At the r2SCAN level, an isolated O solute atom in Hf2BN (space group Cmcm) shows a ΔH_sol(O on N site) of -4.54 eV, a solution energy of O on the N site at saturation of 1.08 eV and a misfit volume of substitutional oxygen on the nitrogen sublattice of 0.6 Å^3.
According to r2SCAN, an isolated O solute atom in Hf11N12 (space group P-1) has a ΔH_sol(O on N site) of -3.42 eV, a solution energy of O on the N site at saturation of 1.30 eV and a misfit volume of substitutional oxygen on the nitrogen sublattice of 0.0 Å^3.